Computed values

With r2SCAN meta-GGA, we obtain for c-Zr3N4 (temp. 600 K) a coherence contribution to lattice thermal conductivity in percent of 20.

With r2SCAN meta-GGA, we obtain for KCdZn2(BO3)2F in P-31c (at 300 K) a coherence contribution to lattice thermal conductivity in percent of 23.